First-principles data

Calculations on Cr₃IrB₃ (Cmcm, No. 63) with r2SCAN meta-GGA yield a computed bandgap energy of 0.0 eV. Calculations on Ce4PaO10 (I4/mmm) with r2SCAN meta-GGA yield an unscreened plasma energy of the conduction electrons of 0.67 eV, an energy of the lowest plasmon mode of 14.84 eV, a solar absorptance at zero transmittance of 81 %, a visible transmittance T_vis at a film thickness of 10 nm of 88 % and an average interband contribution to Im(ε) in the 800–2500 nm range of 0.65. Calculations on Sc3VO7 (C2221) with r2SCAN meta-GGA yield a m_e* of 2.20 m_0. With r²SCAN+rVV10, we obtain for Ag₂GeSbTe₄ (P2/m, No. 10) an abs(C_Q) for Sb of 15.4 MHz and a highest-frequency Sb NQR line of 4.25 MHz. With r2SCAN meta-GGA, we obtain for InAlSe₂ (P1̄, No. 2) a r2SCAN-calculated gap in the absence of spin-orbit effects of 0.86 eV. With r²SCAN+rVV10, we obtain for CuScGeTe₃ (Cmcm, No. 63) a number of 3d electrons per copper atom in filled states of 9.7, an occupied Cu 3d band centre relative to E_F of -3.36 eV, a number of 3d electrons per scandium atom in filled states of 1.8, an occupied Sc 3d band centre relative to E_F of -2.65 eV, a number of 4s electrons per germanium atom in filled states of 1.9 and an occupied Ge 4s band centre relative to E_F of -7.73 eV. With r2SCAN meta-GGA, we obtain for PdCu₅Zn₆ (Cmmm, No. 65) a 450 nm reflectance of 41 %, a 550 nm reflectance of 83 %, a 633 nm reflectance of 93 % and a 650 nm reflectance of 94 %. With r2SCAN meta-GGA, we obtain for EuNi₆S₈ (R3̄, No. 148) a shortest Ni–S bond length of 2.20 angstrom and a shortest Eu–S bond length of 2.84 angstrom.